Crystal & System & Method & Remark & Result \\
\hline
amorphous In-Ga-Zn-O (In:Ga:Zn = 3:2:1) & In atom (bonded to 6 O at 2.10 to 2.27 Å), quenched sample no. 1, free of defects & r²SCAN & such values missed their lab check, which had only other elements; a learned potential made the glass & quadrupole coupling constant C_Q of ¹¹⁵In 141 MHz; ηQ 0.84 \\
low-density amorphous structure of InGaZnO4 at 4.75 grams per cubic centimetre & In atom (with a share of the trapped electrons; neighbours O at 2.24, 2.25, 2.44 and 2.63 Å; nearest metal Ga at 3.15 Å; 3.74 Å from the defect) at an O vacancy holding one H (charge -1; as H on metal; the missing O was bonded to 2 In and 1 Ga; nearest metals Ga at 1.7 Å, In at 2.6 Å, Ga at 3.2 Å, Zn at 3.3 Å and In at 3.5 Å) & LAK on r2SCAN geometries & such values missed their lab check, which had only other elements; a learned potential made the glass; it may ionize in a larger cell; metals trap two of the electrons, and in HSE06 such forms are almost never as stable as charge +1 & quadrupole coupling constant C_Q of ¹¹⁵In 185 MHz; ηQ 0.72 \\
amorphous In-Ga-Zn-O (In:Ga:Zn = 10:1:1) & In atom (bonded to 6 O; 3.82 Å from the defect) at interstitial H (charge -1; as H on metal; nearest metals In at 1.8 Å, In at 1.8 Å, In at 3.2 Å, In at 3.3 Å and In at 3.5 Å) & HSE06 on r2SCAN geometries & such values missed their lab check, which had only other elements; a learned potential made the glass; usually not the lowest form at this charge; includes a lasting rearrangement of the glass & quadrupole coupling constant C_Q of ¹¹⁵In -290 MHz \\
amorphous In-Ga-Zn oxide (In:Ga:Zn = 2:1:2) & In atom (bonded to 6 O at 2.11 to 2.35 Å), defect-free, quenched sample 4 & r2SCAN with semicore states & such values missed their lab check, which had only other elements; a learned potential made the glass; the sign means little, as η is near 1 & quadrupole coupling constant C_Q of ¹¹⁵In 81 MHz \\
amorphous In-Ga-Zn-O (In:Ga:Zn = 4:2:3) & In atom (bonded to 5 O; 3.80 Å from the defect) at interstitial H (charge -1; as a hydroxyl; nearest metals Zn at 2.4 Å, Zn at 2.4 Å, Ga at 2.5 Å, Zn at 2.6 Å and Ga at 2.8 Å) & HSE06 on r2SCAN geometries & such values missed their lab check, which had only other elements; a learned potential made the glass; it may ionize in a larger cell; metals trap two of the electrons, and in HSE06 such forms are almost never as stable as charge +1 & quadrupole coupling constant C_Q of ¹¹⁵In 91 MHz \\
amorphous In-Ga-Zn-O (In:Ga:Zn = 3:1:1) & In atom (bonded to 5 O; 3.18 Å from the defect) at an O vacancy holding one H (charge +1; as H on metal; the missing O was bonded to 1 In and 3 Zn; nearest metals Zn at 2.0 Å, Zn at 2.1 Å, Zn at 2.4 Å, In at 2.5 Å and In at 3.0 Å) & r²SCAN & such values missed their lab check, which had only other elements; a learned potential made the glass & quadrupole coupling constant C_Q of ¹¹⁵In 258 MHz; ηQ 0.79 \\
amorphous In-Ga mixed oxide with a molar In-to-Ga ratio of 3:1 & In atom (bonded to 6 O; 3.50 Å from the defect) (the higher in coupling of 2 such) at an O vacancy holding two H (charge +2; as one H on metal and a hydroxyl; the missing O was bonded to 1 In and 2 Ga; nearest metals Ga at 1.7 Å, Ga at 2.2 Å, In at 2.4 Å, In at 3.2 Å and Ga at 3.4 Å) & LAK on r2SCAN geometries & such values missed their lab check, which had only other elements; a learned potential made the glass; includes a lasting rearrangement of the glass & quadrupole coupling constant C_Q of ¹¹⁵In 242 MHz \\
amorphous In-Ga-Zn-O (In:Ga:Zn = 4:1:1) & In atom (bonded to 5 O and 1 H; to 6 O without the defect; 2.29 Å from the defect) at an O vacancy holding two H (charge +2; as one H on metal and a hydroxyl; the missing O was bonded to 2 In, 1 Ga and 1 Zn; nearest metals In at 1.6 Å, Ga at 2.4 Å, In at 2.5 Å, Zn at 2.8 Å and In at 3.7 Å) & HSE06 on r2SCAN geometries & such values missed their lab check, which had only other elements; a learned potential made the glass & quadrupole coupling constant C_Q of ¹¹⁵In 211 MHz \\
amorphous In2O3 & In atom (bonded to 6 O; to 5 O without the defect; 3.14 Å from the defect) at an O vacancy (charge +2; the missing O was bonded to 4 In; nearest metals In at 1.9 Å, In at 2.3 Å, In at 2.6 Å, In at 2.8 Å and In at 3.0 Å) & HSE06 on r2SCAN geometries & such values missed their lab check, which had only other elements; a learned potential made the glass & quadrupole coupling constant C_Q of ¹¹⁵In -223 MHz \\
amorphous In-Ga-Zn-O (In:Ga:Zn = 1:3:2) & In atom (bonded to 5 O and 1 H; to 5 O without the defect; 1.98 Å from the defect) at an O vacancy holding one H (charge -1; as H on metal; the missing O was bonded to 2 In, 1 Ga and 1 Zn; nearest metals In at 2.0 Å, In at 2.2 Å, Ga at 2.2 Å, Zn at 2.3 Å and Ga at 3.5 Å) & r²SCAN & such values missed their lab check, which had only other elements; a learned potential made the glass; metals trap two of the electrons, and in HSE06 such forms are almost never as stable as charge +1 & quadrupole coupling constant C_Q of ¹¹⁵In 115 MHz; ηQ 0.14 \\
amorphous In-Ga-Zn-O (In:Ga:Zn = 3:1:2) & In atom (bonded to 5 O; 3.30 Å from the defect) at an O vacancy holding two H (charge 0; as two H on metals; the missing O was bonded to 4 In; nearest metals In at 1.9 Å, In at 2.2 Å, In at 2.4 Å, In at 2.4 Å and Ga at 3.4 Å) & LAK on r2SCAN geometries & such values missed their lab check, which had only other elements; a learned potential made the glass & quadrupole coupling constant C_Q of ¹¹⁵In -119 MHz \\
amorphous In-Ga-Zn-O (In:Ga:Zn = 5:1:3) & In atom (bonded to 6 O at 2.10 to 2.31 Å), quenched sample no. 2, free of defects & r²SCAN & such values missed their lab check, which had only other elements; a learned potential made the glass & quadrupole coupling constant C_Q of ¹¹⁵In -98 MHz; ηQ 0.36 \\
amorphous In-Zn mixed oxide with a molar In-to-Zn ratio of 5:1 & In atom (bonded to 5 O; to 6 O without the defect; 2.76 Å from the defect) at an O vacancy holding one H (charge +1; as H on metal; the missing O was bonded to 4 In and 1 Zn; nearest metals Zn at 1.9 Å, In at 2.4 Å, In at 2.6 Å, In at 2.8 Å and In at 2.8 Å) & r²SCAN & such values missed their lab check, which had only other elements; a learned potential made the glass & quadrupole coupling constant C_Q of ¹¹⁵In 218 MHz; ηQ 0.86 \\
amorphous In-Ga-Zn-O (In:Ga:Zn = 2:1:1) & In atom (bonded to 5 O; 2.89 Å from the defect) at interstitial H (charge +1; as a hydroxyl; nearest metals In at 2.6 Å, In at 2.8 Å, Ga at 2.8 Å, In at 2.9 Å and Ga at 3.1 Å) & LAK on r2SCAN geometries & such values missed their lab check, which had only other elements; a learned potential made the glass & quadrupole coupling constant C_Q of ¹¹⁵In 60 MHz \\
amorphous In-Ga-Zn-O (In:Ga:Zn = 1:1:2) & In atom (bonded to 5 O; 3.32 Å from the defect) at an O vacancy (charge +2; the missing O was bonded to 1 In and 3 Zn; nearest metals Zn at 2.0 Å, Zn at 2.0 Å, Zn at 2.3 Å, In at 2.4 Å and In at 3.3 Å) & r²SCAN & such values missed their lab check, which had only other elements; a learned potential made the glass; includes a lasting rearrangement of the glass; the sign means little, as η is near 1 & quadrupole coupling constant C_Q of ¹¹⁵In -182 MHz; ηQ 0.94 \\